Relaxed structures from a DFT study of Ti substituting for Ru at the Σ7 (321)[-111] symmetric tilt grain boundary in CsCl-type RuAl

They can include metastable forms and reference structures, such as a clean host or a free molecule. Learned potentials proposed many of the starting structures, and made any amorphous part.

A periodic cell (Al90Ru89Ti), relaxed in r2SCAN with the first 24 atoms held:
180
Lattice="8.6113 -6.4441 0 6.889 6.4441 0 0 0 24.3946" pbc="T T T"
Ru 3.424 -1.049 1.202
Ru 8.591 -1.049 1.202
Ru 13.757 -1.049 1.202
Al 6.037 -1.088 1.291
Al 11.203 -1.088 1.291
Al 7.759 5.356 1.291
Al 5.936 -0.895 22.916
Al 11.103 -0.895 22.916
Al 7.659 5.549 22.916
Ru 3.324 -0.909 22.984
Ru 8.491 -0.909 22.984
Ru 13.658 -0.909 22.984
Al 4.276 -3.051 24.081
Al 9.443 -3.051 24.081
Al 5.999 3.393 24.081
Ru 6.864 -3.088 24.207
Ru 12.03 -3.088 24.207
Ru 8.586 3.356 24.207
Al 7.646 -5.486 24.324
Al 4.201 0.958 24.324
Al 9.368 0.958 24.324
Ru 1.652 1.001 24.379
Ru 6.818 1.001 24.379
Ru 11.985 1.001 24.379
Ru 8.762 -5.128 2.073
Ru 5.316 1.316 2.071
Ru 10.483 1.316 2.076
Al 2.766 1.31 2.186
Al 7.932 1.311 2.182
Al 13.101 1.315 2.183
Ru 5.1 -2.877 2.705
Ru 10.267 -2.878 2.706
Ru 6.822 3.566 2.708
Al 7.69 -2.841 2.764
Al 4.242 3.597 2.758
Al 9.411 3.601 2.76
Ru 1.743 -0.541 3.626
Al 4.337 -0.539 3.636
Ru 6.905 -0.538 3.621
Al 9.5 -0.545 3.633
Ru 12.075 -0.537 3.618
Al 14.67 -0.54 3.626
Al 9.559 -4.663 4.48
Ru 6.969 -4.648 4.46
Ru 3.522 1.786 4.464
Al 6.108 1.774 4.482
Ru 8.689 1.79 4.454
Al 11.28 1.784 4.487
Ru 3.456 -2.37 5.177
Al 6.023 -2.38 5.163
Ru 8.623 -2.377 5.186
Al 11.186 -2.386 5.157
Ru 5.176 4.069 5.169
Al 7.745 4.06 5.162
Al 2.637 -0.062 6.038
Ru 5.209 -0.068 6.019
Al 7.794 -0.067 6.004
Ru 10.38 -0.067 6.007
Al 12.972 -0.045 5.996
Ru 6.936 6.383 5.997
Ru 10.399 -4.214 6.849
Ru 6.952 2.234 6.839
Al 7.844 -4.201 6.881
Al 4.383 2.228 6.867
Al 9.552 2.243 6.851
Ru 12.128 2.248 6.854
Ru 12.111 -1.882 7.535
Al 6.064 4.547 7.527
Al 4.328 -1.896 7.559
Ru 6.927 -1.918 7.57
Al 9.51 -1.919 7.555
Ru 8.643 4.53 7.568
Al 0.892 0.369 8.373
Al 6.078 0.389 8.405
Ru 8.67 0.383 8.389
Al 11.239 0.369 8.397
Ru 13.837 0.403 8.4
Ru 3.463 0.406 8.531
Al 11.399 -3.639 9.116
Al 7.898 2.709 9.209
Al 6.206 -3.727 9.252
Ru 10.488 2.707 9.259
Ru 5.305 2.762 9.265
Ru 8.833 -3.786 9.412
Al 2.505 -1.571 9.885
Al 7.703 -1.488 9.895
Al 12.846 -1.425 9.892
Ru 5.162 -1.513 9.963
Ru 10.298 -1.519 9.972
Ru 6.848 4.96 9.956
Al 7.745 -5.537 10.743
Al 9.598 0.929 10.691
Al 4.614 0.96 10.727
Ru 7.066 0.968 10.794
Ru 12.138 0.987 10.813
Ti 1.965 1.112 11.009
Ru 3.404 -0.842 12.019
Ru 3.42 3.109 12.031
Al 6.052 3.094 12.002
Ru 6.879 -3.319 12.107
Al 6.061 -0.916 12.121
Ru 8.601 -0.883 12.122
Al 11.221 -0.909 12.127
Ru 8.637 3.071 12.069
Al 11.211 3.175 12.055
Al 7.743 5.408 12.142
Ru 13.769 -0.967 12.158
Al 9.441 -3.205 12.408
Ru 1.656 1.004 13.401
Ru 12.063 1.049 13.421
Ru 6.883 1.054 13.418
Al 7.715 -5.4 13.51
Al 4.256 1.03 13.481
Al 9.463 1.034 13.504
Al 2.457 -1.363 14.297
Ru 5.044 -1.367 14.265
Al 7.602 -1.339 14.343
Ru 10.227 -1.348 14.293
Ru 6.757 5.099 14.308
Al 12.757 -1.319 14.385
Ru 8.623 -3.592 14.947
Ru 10.383 2.84 14.911
Ru 5.203 2.85 14.891
Al 6.072 -3.605 14.977
Al 11.228 -3.614 14.967
Al 7.804 2.835 14.966
Al 0.812 0.53 15.845
Ru 3.404 0.519 15.804
Al 5.973 0.515 15.819
Ru 8.57 0.528 15.822
Al 11.151 0.52 15.844
Ru 13.742 0.53 15.843
Ru 8.548 4.661 16.632
Al 4.228 -1.782 16.666
Ru 6.815 -1.784 16.654
Al 9.389 -1.781 16.677
Ru 11.982 -1.797 16.668
Al 5.947 4.654 16.689
Al 7.738 -4.059 17.383
Ru 10.313 -4.071 17.382
Al 4.298 2.371 17.352
Ru 6.863 2.368 17.373
Al 9.461 2.383 17.36
Ru 12.029 2.373 17.383
Ru 8.564 -6.373 18.219
Al 2.538 0.071 18.203
Ru 5.119 0.073 18.209
Al 7.704 0.071 18.21
Ru 10.284 0.074 18.215
Al 12.869 0.07 18.22
Ru 3.377 -2.231 19.044
Al 5.949 -2.235 19.047
Al 7.673 4.207 19.035
Ru 8.544 -2.23 19.051
Al 11.113 -2.234 19.056
Ru 5.099 4.207 19.052
Ru 6.862 -4.513 19.778
Al 9.453 -4.524 19.765
Ru 3.421 1.931 19.77
Al 6.01 1.918 19.762
Ru 8.585 1.933 19.769
Al 11.173 1.921 19.766
Ru 1.67 -0.385 20.59
Al 4.262 -0.366 20.595
Ru 6.834 -0.383 20.593
Al 9.428 -0.365 20.598
Ru 12.003 -0.383 20.598
Al 14.594 -0.368 20.599
Al 9.342 3.737 21.449
Ru 5.05 -2.693 21.47
Al 7.619 -2.706 21.452
Ru 10.216 -2.695 21.473
Al 4.175 3.736 21.454
Ru 6.774 3.75 21.468
Al 2.622 1.485 22.094
Al 7.788 1.488 22.095
Al 12.954 1.489 22.1
Ru 8.632 -4.946 22.177
Ru 5.187 1.499 22.177
Ru 10.351 1.5 22.177

A periodic cell (Al90Ru89Ti), relaxed in r2SCAN with the first 24 atoms held:
180
Lattice="8.6113 -6.4441 0 6.889 6.4441 0 0 0 24.3946" pbc="T T T"
Ru 3.424 -1.049 1.202
Ru 8.591 -1.049 1.202
Ru 13.757 -1.049 1.202
Al 6.037 -1.088 1.291
Al 11.203 -1.088 1.291
Al 7.759 5.356 1.291
Al 5.936 -0.895 22.916
Al 11.103 -0.895 22.916
Al 7.659 5.549 22.916
Ru 3.324 -0.909 22.984
Ru 8.491 -0.909 22.984
Ru 13.658 -0.909 22.984
Al 4.276 -3.051 24.081
Al 9.443 -3.051 24.081
Al 5.999 3.393 24.081
Ru 6.864 -3.088 24.207
Ru 12.03 -3.088 24.207
Ru 8.586 3.356 24.207
Al 7.646 -5.486 24.324
Al 4.201 0.958 24.324
Al 9.368 0.958 24.324
Ru 1.652 1.001 24.379
Ru 6.818 1.001 24.379
Ru 11.985 1.001 24.379
Ru 8.748 -5.123 2.074
Ru 5.304 1.322 2.073
Ru 10.468 1.322 2.074
Al 2.753 1.315 2.182
Al 7.92 1.318 2.182
Al 13.086 1.317 2.177
Ru 5.081 -2.87 2.706
Ru 10.246 -2.872 2.706
Ru 6.805 3.573 2.711
Al 7.669 -2.84 2.762
Al 4.225 3.603 2.76
Al 9.393 3.603 2.765
Ru 1.722 -0.533 3.622
Al 4.316 -0.533 3.633
Ru 6.886 -0.53 3.62
Al 9.482 -0.531 3.631
Ru 12.054 -0.533 3.617
Al 14.649 -0.535 3.63
Al 9.526 -4.659 4.484
Ru 6.934 -4.649 4.454
Ru 3.492 1.796 4.461
Al 6.082 1.784 4.486
Ru 8.656 1.798 4.463
Al 11.246 1.785 4.482
Ru 3.427 -2.365 5.18
Al 5.996 -2.372 5.16
Ru 8.595 -2.363 5.175
Al 11.16 -2.372 5.157
Ru 5.149 4.075 5.175
Al 7.719 4.071 5.171
Al 2.587 -0.06 6.016
Ru 5.17 -0.059 6.011
Al 7.753 -0.059 6.01
Ru 10.336 -0.058 6.008
Al 12.918 -0.062 6.003
Ru 6.892 6.383 6.005
Al 7.787 -4.185 6.839
Ru 10.365 -4.193 6.847
Ru 12.082 2.253 6.842
Al 4.347 2.248 6.869
Ru 6.916 2.249 6.851
Al 9.513 2.261 6.863
Al 4.28 -1.898 7.568
Ru 6.867 -1.901 7.568
Al 9.445 -1.895 7.558
Ru 12.038 -1.915 7.564
Al 6.002 4.54 7.552
Ru 8.601 4.544 7.587
Al 0.847 0.401 8.383
Ru 3.44 0.404 8.415
Al 6.014 0.395 8.396
Ru 8.614 0.414 8.398
Al 11.194 0.402 8.379
Ru 13.78 0.414 8.382
Al 6.106 -3.694 9.241
Ru 8.653 -3.705 9.244
Al 7.843 2.741 9.247
Al 11.263 -3.705 9.253
Ru 5.233 2.73 9.303
Ru 10.412 2.731 9.294
Al 2.506 -1.467 9.946
Al 7.663 -1.446 9.899
Ru 10.288 -1.445 9.949
Al 12.827 -1.434 9.878
Ru 6.814 4.977 9.947
Ru 5.1 -1.46 9.974
Al 7.757 -5.496 10.704
Al 4.29 0.941 10.729
Al 9.502 0.94 10.715
Ru 1.693 0.938 10.811
Ru 6.926 0.975 10.78
Ru 12.104 0.979 10.786
Al 9.427 -3.239 11.705
Ru 6.877 -3.322 12.035
Al 6.036 3.094 12.011
Al 11.205 3.157 11.986
Ru 13.777 -0.952 12.134
Al 6.077 -0.918 12.121
Ru 8.618 -0.913 12.149
Al 11.229 -0.909 12.117
Ru 3.401 3.107 12.085
Ru 8.63 3.067 12.053
Al 7.753 5.406 12.109
Ru 3.424 -0.867 12.234
Ti 1.954 1.154 13.2
Ru 7.038 1.038 13.405
Ru 12.098 1.056 13.398
Al 7.708 -5.429 13.478
Al 9.557 1.023 13.523
Al 4.592 1.05 13.474
Ru 5.101 -1.406 14.277
Ru 10.245 -1.397 14.28
Ru 6.781 5.069 14.295
Al 2.435 -1.457 14.363
Al 7.641 -1.371 14.363
Al 12.781 -1.312 14.365
Ru 8.784 -3.665 14.806
Ru 10.448 2.823 14.947
Ru 5.269 2.877 14.931
Al 6.157 -3.632 14.972
Al 7.853 2.801 15.011
Al 11.347 -3.539 15.108
Ru 3.424 0.524 15.688
Al 0.852 0.497 15.848
Al 6.039 0.514 15.816
Ru 8.631 0.502 15.838
Al 11.201 0.499 15.836
Ru 13.799 0.519 15.826
Al 4.269 -1.778 16.677
Ru 6.869 -1.799 16.661
Al 9.454 -1.801 16.684
Ru 12.055 -1.765 16.693
Ru 8.586 4.649 16.66
Al 6.007 4.661 16.714
Al 7.791 -4.077 17.352
Ru 10.345 -4.092 17.382
Al 4.333 2.355 17.357
Ru 6.898 2.355 17.389
Al 9.501 2.369 17.378
Ru 12.074 2.372 17.378
Ru 8.609 -6.374 18.229
Al 2.588 0.07 18.183
Ru 5.157 0.066 18.204
Al 7.745 0.065 18.219
Ru 10.329 0.065 18.222
Al 12.922 0.086 18.227
Ru 3.405 -2.233 19.05
Ru 8.571 -2.242 19.042
Al 7.697 4.197 19.05
Al 5.975 -2.241 19.052
Al 11.138 -2.249 19.055
Ru 5.124 4.203 19.061
Ru 6.894 -4.513 19.776
Al 9.483 -4.526 19.772
Ru 3.449 1.922 19.768
Al 6.033 1.911 19.769
Ru 8.615 1.926 19.779
Al 11.204 1.921 19.766
Ru 1.692 -0.39 20.588
Al 4.283 -0.371 20.595
Ru 6.854 -0.388 20.596
Al 9.444 -0.377 20.598
Ru 12.023 -0.388 20.597
Al 14.615 -0.371 20.603
Al 7.638 -2.707 21.45
Ru 5.068 -2.699 21.476
Ru 10.235 -2.701 21.476
Al 4.19 3.731 21.456
Ru 6.79 3.745 21.474
Al 9.359 3.735 21.453
Al 2.634 1.481 22.092
Al 7.8 1.484 22.097
Al 12.968 1.486 22.096
Ru 8.644 -4.948 22.179
Ru 5.198 1.496 22.18
Ru 10.366 1.496 22.177

A periodic cell (Al90Ru89Ti), relaxed in r2SCAN with the first 24 atoms held:
180
Lattice="8.6113 -6.4441 0 6.889 6.4441 0 0 0 24.3946" pbc="T T T"
Ru 3.424 -1.049 1.202
Ru 8.591 -1.049 1.202
Ru 13.757 -1.049 1.202
Al 6.037 -1.088 1.291
Al 11.203 -1.088 1.291
Al 7.759 5.356 1.291
Al 5.936 -0.895 22.916
Al 11.103 -0.895 22.916
Al 7.659 5.549 22.916
Ru 3.324 -0.909 22.984
Ru 8.491 -0.909 22.984
Ru 13.658 -0.909 22.984
Al 4.276 -3.051 24.081
Al 9.443 -3.051 24.081
Al 5.999 3.393 24.081
Ru 6.864 -3.088 24.207
Ru 12.03 -3.088 24.207
Ru 8.586 3.356 24.207
Al 7.646 -5.486 24.324
Al 4.201 0.958 24.324
Al 9.368 0.958 24.324
Ru 1.652 1.001 24.379
Ru 6.818 1.001 24.379
Ru 11.985 1.001 24.379
Ru 8.759 -5.126 2.072
Ru 5.315 1.317 2.072
Ru 10.481 1.319 2.073
Al 2.765 1.314 2.182
Al 7.932 1.313 2.183
Al 13.098 1.315 2.181
Ru 5.098 -2.875 2.71
Ru 10.265 -2.876 2.708
Ru 6.819 3.568 2.706
Al 7.686 -2.843 2.76
Al 4.241 3.599 2.759
Al 9.409 3.6 2.761
Ru 1.741 -0.538 3.618
Al 4.336 -0.539 3.632
Ru 6.907 -0.538 3.62
Al 9.502 -0.537 3.629
Ru 12.075 -0.538 3.618
Al 14.669 -0.538 3.63
Ru 6.962 -4.653 4.457
Al 9.552 -4.666 4.482
Ru 3.519 1.789 4.458
Al 6.108 1.778 4.483
Ru 8.684 1.791 4.459
Al 11.275 1.78 4.482
Ru 3.457 -2.373 5.177
Al 6.025 -2.379 5.167
Ru 8.623 -2.372 5.173
Al 11.188 -2.38 5.156
Ru 5.178 4.07 5.173
Al 7.744 4.064 5.158
Al 2.622 -0.067 6.006
Ru 5.208 -0.067 6.012
Al 7.789 -0.067 6.008
Ru 10.373 -0.065 6.006
Al 12.956 -0.066 6.005
Ru 6.929 6.378 6.008
Al 7.828 -4.194 6.849
Ru 10.4 -4.204 6.844
Ru 6.957 2.241 6.845
Ru 12.122 2.242 6.845
Al 4.388 2.245 6.858
Al 9.552 2.243 6.857
Al 9.492 -1.902 7.548
Al 4.327 -1.907 7.558
Ru 6.92 -1.911 7.579
Ru 12.081 -1.919 7.559
Al 6.045 4.537 7.552
Ru 8.635 4.525 7.564
Al 0.905 0.386 8.393
Ru 3.498 0.397 8.391
Al 6.072 0.386 8.4
Ru 8.655 0.398 8.402
Al 11.235 0.385 8.387
Ru 13.831 0.403 8.389
Al 6.17 -3.705 9.234
Al 11.339 -3.72 9.235
Al 7.891 2.731 9.249
Ru 8.733 -3.714 9.264
Ru 5.297 2.725 9.28
Ru 10.458 2.724 9.275
Al 2.533 -1.462 9.885
Al 7.72 -1.456 9.934
Al 12.869 -1.463 9.867
Ru 5.151 -1.478 9.969
Ru 10.308 -1.484 9.954
Ru 6.86 4.971 9.961
Al 7.853 -5.494 10.709
Al 4.406 0.926 10.709
Al 9.574 0.918 10.704
Ru 1.849 0.954 10.779
Ru 7.013 0.954 10.794
Ru 12.183 0.968 10.769
Al 9.49 -3.357 11.877
Al 11.221 3.085 11.931
Al 6.048 3.089 11.988
Ru 8.621 3.149 12.017
Ru 6.904 -3.327 12.079
Ru 3.472 -0.955 12.147
Al 6.083 -0.922 12.113
Al 11.314 -0.922 12.052
Ru 13.827 -0.941 12.117
Ru 3.461 3.116 12.053
Al 7.808 5.541 12.117
Ru 8.728 -0.958 12.256
Ru 6.907 1.043 13.414
Ru 12.069 1.012 13.409
Ru 1.748 1.068 13.399
Al 9.466 1.177 13.412
Al 7.759 -5.384 13.497
Al 4.306 1.062 13.484
Ru 4.968 -1.356 14.263
Al 7.403 -1.361 14.328
Ti 10.037 -1.401 14.28
Al 12.839 -1.331 14.339
Ru 6.78 5.097 14.278
Al 2.394 -1.321 14.36
Ru 8.732 -3.481 14.866
Ru 5.24 2.85 14.907
Ru 10.392 2.868 14.919
Al 11.322 -3.704 15.007
Al 6.07 -3.627 14.975
Al 7.814 2.827 14.985
Ru 8.646 0.434 15.724
Al 0.844 0.53 15.827
Ru 3.437 0.499 15.831
Al 5.999 0.523 15.834
Ru 13.77 0.531 15.822
Al 11.209 0.604 15.861
Ru 6.822 -1.795 16.65
Ru 11.93 -1.771 16.569
Al 4.234 -1.79 16.702
Ru 8.546 4.646 16.661
Al 5.947 4.657 16.673
Al 9.351 -1.807 16.826
Al 9.467 2.359 17.349
Al 7.753 -4.062 17.373
Ru 10.314 -4.076 17.378
Al 4.299 2.394 17.358
Ru 6.865 2.372 17.386
Ru 12.047 2.384 17.404
Ru 8.565 -6.373 18.204
Al 2.542 0.069 18.215
Ru 5.128 0.081 18.213
Al 7.718 0.073 18.197
Ru 10.295 0.076 18.207
Al 12.874 0.067 18.207
Al 11.12 -2.234 19.04
Ru 5.099 4.212 19.044
Al 7.668 4.212 19.048
Ru 3.372 -2.238 19.058
Al 5.944 -2.224 19.056
Ru 8.531 -2.242 19.107
Ru 6.867 -4.512 19.776
Al 9.46 -4.538 19.764
Ru 3.42 1.932 19.773
Al 6.008 1.921 19.768
Ru 8.584 1.934 19.768
Al 11.174 1.912 19.771
Ru 1.674 -0.386 20.599
Al 4.266 -0.364 20.595
Ru 6.843 -0.382 20.595
Al 9.44 -0.354 20.597
Ru 12.009 -0.39 20.594
Al 14.597 -0.367 20.591
Al 4.175 3.737 21.449
Ru 5.047 -2.695 21.474
Al 7.607 -2.716 21.486
Ru 10.215 -2.695 21.472
Al 9.339 3.734 21.457
Ru 6.772 3.751 21.471
Al 2.625 1.489 22.097
Al 7.789 1.49 22.096
Al 12.954 1.48 22.095
Ru 8.635 -4.95 22.178
Ru 5.189 1.498 22.179
Ru 10.354 1.5 22.181

A periodic cell (Al90Ru89Ti), relaxed in r2SCAN with the first 24 atoms held:
180
Lattice="8.6113 -6.4441 0 6.889 6.4441 0 0 0 24.3946" pbc="T T T"
Ru 3.424 -1.049 1.202
Ru 8.591 -1.049 1.202
Ru 13.757 -1.049 1.202
Al 6.037 -1.088 1.291
Al 11.203 -1.088 1.291
Al 7.759 5.356 1.291
Al 5.936 -0.895 22.916
Al 11.103 -0.895 22.916
Al 7.659 5.549 22.916
Ru 3.324 -0.909 22.984
Ru 8.491 -0.909 22.984
Ru 13.658 -0.909 22.984
Al 4.276 -3.051 24.081
Al 9.443 -3.051 24.081
Al 5.999 3.393 24.081
Ru 6.864 -3.088 24.207
Ru 12.03 -3.088 24.207
Ru 8.586 3.356 24.207
Al 7.646 -5.486 24.324
Al 4.201 0.958 24.324
Al 9.368 0.958 24.324
Ru 1.652 1.001 24.379
Ru 6.818 1.001 24.379
Ru 11.985 1.001 24.379
Ru 8.751 -5.127 2.073
Ru 5.307 1.315 2.073
Ru 10.476 1.316 2.073
Al 2.757 1.311 2.178
Al 7.925 1.309 2.18
Al 13.091 1.311 2.183
Ru 5.088 -2.877 2.705
Ru 10.255 -2.877 2.704
Ru 6.811 3.564 2.701
Al 7.677 -2.847 2.76
Al 4.232 3.598 2.756
Al 9.399 3.597 2.758
Ru 1.73 -0.541 3.616
Al 4.325 -0.542 3.633
Ru 6.897 -0.541 3.62
Al 9.491 -0.542 3.63
Ru 12.062 -0.54 3.62
Al 14.658 -0.54 3.628
Ru 6.945 -4.657 4.46
Al 9.535 -4.669 4.479
Ru 3.5 1.786 4.452
Al 6.091 1.774 4.481
Ru 8.669 1.786 4.457
Al 11.259 1.776 4.484
Al 7.724 4.059 5.146
Ru 3.438 -2.378 5.174
Al 6.004 -2.385 5.158
Ru 8.604 -2.376 5.174
Al 11.172 -2.384 5.155
Ru 5.16 4.069 5.169
Al 2.6 -0.073 6
Ru 5.188 -0.074 6.012
Al 7.769 -0.072 6.009
Ru 10.352 -0.072 6.008
Al 12.935 -0.072 6.009
Ru 6.908 6.373 6.005
Ru 10.375 -4.205 6.84
Al 4.359 2.245 6.837
Ru 6.933 2.238 6.841
Ru 12.099 2.238 6.849
Al 7.806 -4.202 6.855
Al 9.53 2.237 6.854
Al 6.011 4.535 7.549
Al 4.295 -1.912 7.561
Ru 6.885 -1.923 7.567
Al 9.459 -1.91 7.558
Ru 12.044 -1.92 7.565
Ru 8.599 4.514 7.551
Al 0.88 0.389 8.384
Ru 3.47 0.399 8.377
Al 6.049 0.386 8.405
Ru 8.634 0.396 8.394
Al 11.207 0.382 8.395
Ru 13.803 0.398 8.394
Al 6.133 -3.721 9.25
Al 11.286 -3.725 9.241
Ru 5.234 2.724 9.247
Al 7.837 2.715 9.248
Ru 8.702 -3.726 9.279
Ru 10.416 2.719 9.28
Al 2.496 -1.459 9.844
Al 7.669 -1.473 9.897
Al 12.84 -1.466 9.886
Ru 5.115 -1.486 9.974
Ru 10.276 -1.484 9.97
Ru 6.84 4.98 9.951
Al 7.814 -5.514 10.726
Al 4.373 0.918 10.685
Al 9.536 0.924 10.718
Ru 1.81 0.933 10.787
Ru 6.979 0.911 10.784
Ru 12.15 0.939 10.784
Al 6.048 3.076 11.733
Al 9.487 -3.344 11.926
Al 11.21 3.084 11.921
Ru 6.893 -3.323 12.05
Ru 3.403 -1.004 12.092
Al 6.052 -0.91 12.14
Al 11.25 -0.94 12.114
Ru 3.46 3.077 12.089
Ru 8.599 3.083 12.096
Al 7.761 5.5 12.135
Ru 8.62 -0.955 12.164
Ru 13.793 -0.981 12.154
Al 4.218 0.913 13.412
Ru 1.709 1.043 13.402
Ru 12.074 1.068 13.398
Al 7.734 -5.422 13.496
Al 9.484 1.055 13.493
Ru 6.822 1.161 13.503
Ru 5.075 -1.367 14.293
Ru 10.215 -1.344 14.268
Ru 6.74 4.962 14.325
Al 2.473 -1.307 14.36
Al 7.604 -1.337 14.374
Al 12.724 -1.2 14.362
Ti 5.42 2.879 14.649
Ru 8.68 -3.605 14.903
Ru 10.486 2.863 14.909
Al 6.142 -3.618 14.976
Al 11.208 -3.6 14.957
Al 8.037 2.844 14.993
Al 0.841 0.515 15.843
Ru 8.598 0.528 15.812
Al 11.171 0.52 15.845
Ru 13.776 0.532 15.838
Ru 3.46 0.585 15.791
Al 6.018 0.437 15.881
Ru 12.04 -1.815 16.626
Al 4.265 -1.762 16.697
Ru 6.862 -1.81 16.674
Al 9.433 -1.782 16.674
Al 5.992 4.721 16.744
Ru 8.582 4.668 16.658
Ru 6.876 2.389 17.308
Al 7.779 -4.071 17.376
Ru 10.337 -4.07 17.381
Al 4.316 2.376 17.407
Al 9.505 2.382 17.374
Ru 12.061 2.375 17.386
Ru 8.601 -6.357 18.237
Al 2.571 0.083 18.21
Ru 5.141 0.081 18.224
Al 7.724 0.082 18.211
Ru 10.306 0.074 18.217
Al 12.892 0.07 18.217
Ru 8.563 -2.224 19.05
Al 11.136 -2.235 19.043
Ru 3.396 -2.227 19.058
Al 5.963 -2.231 19.059
Ru 5.118 4.213 19.059
Al 7.69 4.204 19.05
Ru 6.88 -4.511 19.777
Al 9.473 -4.51 19.772
Ru 3.435 1.933 19.787
Al 6.033 1.926 19.751
Ru 8.605 1.93 19.779
Al 11.191 1.922 19.767
Ru 1.684 -0.381 20.597
Al 4.277 -0.365 20.601
Ru 6.852 -0.378 20.598
Al 9.443 -0.364 20.6
Ru 12.015 -0.382 20.596
Al 14.607 -0.367 20.605
Ru 5.062 -2.695 21.478
Al 7.631 -2.705 21.45
Ru 10.228 -2.693 21.474
Al 4.186 3.739 21.455
Ru 6.786 3.745 21.474
Al 9.352 3.737 21.451
Al 2.629 1.49 22.103
Al 7.799 1.489 22.097
Al 12.962 1.487 22.098
Ru 8.639 -4.944 22.18
Ru 5.197 1.501 22.177
Ru 10.362 1.501 22.181
